LAK on r²SCAN geometries predicts that an In atom (bonded to 5 O and 1 H; to 5 O without the defect; 2.06 Å from the defect) at interstitial H (charge -1; as H on metal; nearest metals In at 1.8 Å, In at 2.1 Å, Zn at 2.9 Å, In at 3.4 Å and In at 3.5 Å) in amorphous InGaZnO4 of low density (5.53 g/cm³) (remark: such values missed their lab check, which had only other elements; a learned potential made the glass; usually not the lowest form at this charge) has a ¹¹⁵In nuclear quadrupole coupling constant (C_Q) of -161 MHz.